We ran r²SCAN on ordered In2Si0.5Ge0.5STe2 (Amm2) and found that its mean density of states in a window of roughly ±0.4 eV centred on EF is 0.374 states/eV per atom. When the (0 0 1) Mg2GeO4 surface (Fddd) (13.5 Å film) is calculated with PBEsol, the calculated bandgap energy is 2.9 eV. In experiments on Mg2GeO4 (spinel, Fd-3m), the optical gap is 5.1 eV (film, spectroscopic ellipsometry). We ran PBE0 on Bi2Se3O10 (C2/c) and found that its calculated largest eigenvalue gap in the neighborhood of the Fermi level is 5.730 eV and its calculated ε(lowest unoccupied) − ε(highest occupied) is 5.730 eV. We ran optB88-vdW on Au_Cu in HfCu2 (P6/mmm) (1 in 24) and found that its mean density of states in a window of roughly ±0.4 eV centred on EF is 0.551 states/eV per atom. We ran vdW-DF2 on a neutral Sr vacancy (next to 4 Au and 8 Zn) in Sr2AuZn3 (Fmmm) (36-atom cell, from the pure elements) (remark: doubtful: it includes the strain energy of another functional's geometry) and found that its energy of formation is 1.9 eV. We ran r²SCAN on K_La (14-fold site) in La4YCu5 (P4/mmm) (25% K) and found that its mean density of states in a window of roughly ±0.4 eV centred on EF is 0.838 states/eV per atom. When Ba3Sc2Bi4 (C2/m) is calculated with r²SCAN, the CBM effective mass is 1.21 m₀. When the (1 0 0) TbCuSb2 surface (P4/nmm) (4.3 Å film) is calculated with PBEsol+SOC, the mean density of states in a window of roughly ±0.2 eV centred on EF is 2.187 states/eV per atom, the largest local spin magnetic moment μ_spin is 5.530 μB and the largest single-atom μ_orb (magnitude) is 1.961 μB.